DFT results

compound, space group, system, method, remark, result
magnesia (MgO), -, "platinum atom occupying a magnesium lattice site, charge -2, atom: O with 4 Mg at 1.90 to 2.13 Å and 1 Pt at 2.03 Å, 2.0 Å from the defect", PBEsol ΔSCF on r2SCAN geometries, such values missed their lab check, ΔE_B(O 1s) relative to the perfect crystal -1.23 eV
diamond (carbon), -, "boron interstitial, net spin 1 μB at charge 0 and 0 μB at charge -1", DFT (r2SCAN), "the same atoms are lower as another defect; may be a broken-symmetry spin state; it has rearranged away from the named sites; other motions may carry the capture; such barriers missed their lab check, and real ones can be far lower", Marcus barrier for conduction-band electron capture by the 0 charge state 1.51 eV
AlSc, Pm3̄m, "vacancy-mediated calcium diffusion, on Sc's site, paired with a vacancy of Sc", RPBE on r2SCAN geometries, not checked against measurements, solute–vacancy binding enthalpy at 0 K (positive when the pair is bound) 0.11 eV
zinc-blende GeSi, -, "fluorine interstitial, ordered model, charge +1", DFT (r2SCAN), "rough, as an atom is too loosely held to be harmonic; its structure depends on the supercell's size", on-site force constant of F along the softest direction 0.6 eV/Å²; intermediate principal value of the onsite force-constant tensor Φ_ii of the fluorine atom 1.1 eV/Å²; F self-force constant along the stiffest principal axis 22.9 eV/Å²
monoclinic zirconium dioxide, -, "scandium–silicon defect pair (Sc_Zr–Si_Zr), in its lowest form at each charge", hybrid DFT (HSE06), not checked against measurements, "lowest principal value of the elastic dipole tensor for q = -1, E_F = E_VBM (positive = expansive) -7.5 eV; intermediate principal component of the defect elastic dipole in charge state -1, Fermi energy at the valence-band maximum, positive for a defect that expands the host 1.7 eV; elastic dipole tensor, max. principal value (q = -1, E_F at VBM, > 0 for expansion) 6.6 eV"
β-silicon nitride, -, "boron–hafnium defect pair (B_Si–Hf_Si), charge 0, spin 1/2, about Cs symmetry, nucleus: Hf with 5 N at 1.97 to 2.62 Å, part of the defect, 2.04 Å from the atom with the most spin", PBEsol on HSE06 geometries, -, net spin within the atom's Voronoi cell -0.004 electrons
a-InGaZnO₄ (6.9 OH/nm²), -, "band of the bend of OH bonded to Ga and Ti (the higher in wavenumber of 2 such; one mode per cell) at the reacting site after the step O-H* + TiCl4 → O-TiCl3* + HCl, 1.2 nm² cell", r2SCAN+rVV10, "such values missed their lab check in r2SCAN+rVV10; one small patch, and a learned potential made the glass; the product may have lower forms", ω_harm 890 cm-1; harmonic frequency with H replaced by D 691 cm-1
titanium monosilicide (TiSi), Pnma, "vacancy-mediated lanthanum diffusion, on Si's site, paired with a vacancy of Si, axes b < c < a, rich limits set by the pure elements or spontaneous vacancies, ignoring other compounds", RPBE on r2SCAN geometries, the same calculation in r2SCAN missed its lab check; diffusion in real samples may be far faster, "E_a for diffusion, equilibrium c_v, Ti-rich 1.83 eV; E_a for diffusion, equilibrium c_v, Si-rich 3.31 eV"
the reaction RhF6(g) + 2 Al(CH3)2Cl(g) + 3 H2(g) → RhAl(s) + Al(CH3)Cl2(g) + 3 CH3(g) + 6 HF(g), -, -, r2SCAN+rVV10//rev-vdW-DF2, "this method missed its lab check, putting depositions too far uphill", electronic contribution to the reaction energy -4.57 eV; reaction free energy at 200 °C with each gas at 1 bar -7.19 eV; reaction free energy at 300 °C with each gas at 1 bar -7.76 eV; reaction free energy at 400 °C with each gas at 1 bar -8.32 eV
OH-terminated amorphous SiO₂ (4.1 OH nm⁻²), -, "N atom (bonded to O and Si of the surface; accepting an H bond from O) of adsorbed atomic N, coverage 0.69 per nm²", r2SCAN on r2SCAN+rVV10 geometries, "one small patch, and a learned potential made the glass; the surface is metastable, as it has a lower form; a bond of the surface opens; less sure, as electrons probably drifted into a level that the hole pulls down", "N Bader charge (core-hole state, incl. hole charge) -0.62 e; N atomic spin moment (core-hole state) 0.24 Bohr magnetons; adsorbate Bader electron gain in the core-hole state (overstates charge transfer) 0.97"
SiCl₄ adsorbed on the N(CH₃)₂-precovered Si-terminated NbSi₂(101̄2) surface (3.3 N(CH₃)₂/nm²), -, 1.53 nm² cell, RPBE//rev-vdW-DF2, the same calculation in rev-vdW-DF2 missed its lab check on clean surfaces; the search may have missed a lower arrangement of the layer, E_ads (negative if bound) 0.31 eV; shift in adsorption energy vs. the clean surface (positive if weaker) 0.09 eV
H interstitial in 1:2:4 (Ga:Sn:Zn) amorphous Ga-Sn-Zn oxide, -, mean over sites, HSE06 + transition-state theory with r2SCAN prefactors, a learned potential made the glass; not checked against measurements, "order of magnitude (log10) of the per-second rate of the lowest-barrier H hop among the metals at 100 °C, charge state -1 2.6; order of magnitude (log10) of the per-second rate of the lowest-barrier H hop among the metals at 250 °C, charge state -1 5.8; order of magnitude (log10) of the per-second rate of the lowest-barrier H hop among the metals at 400 °C, charge state -1 7.5"